First-principles data

At the r²SCAN level, a neutral Hf monovacancy (site 1 of 3) in As₂C₂Hf₃V (space group P3m1) (32-atom host supercell) shows a N(E) within ~0.4 eV of EF of 0.462 states/eV per atom. According to HSE12s, a Ca-on-Sr substitution (next to 4 In and 3 Sn) in InSnSr₂ (space group P2₁/m) (1-in-16 replacement) has a N(E) within ~0.4 eV of EF of 0.442 states/eV per atom.